We ran r²SCAN ΔSCF on an In atom (neighbours O at 2.09, 2.12, 2.14 and 2.20 Å; H at 1.85 Å; nearest metal Zn at 2.97 Å; 1.85 Å from the defect) at an O vacancy holding one H (charge +1; as H on metal; the missing O was bonded to 1 In, 1 Ga and 2 Zn; nearest metals Zn at 1.6 Å, In at 2.0 Å, Ga at 2.5 Å, Zn at 3.1 Å and Zn at 3.3 Å) in amorphous 1:1:2 indium-gallium-zinc oxide (remark: not checked against measurements; a learned potential made the glass; includes a lasting rearrangement of the glass; without the cell's charged background, about 0.2 eV higher per unit of positive charge) and found that its ΔBE(In 3d) relative to the In mean in the defect-free film is 0.04 eV.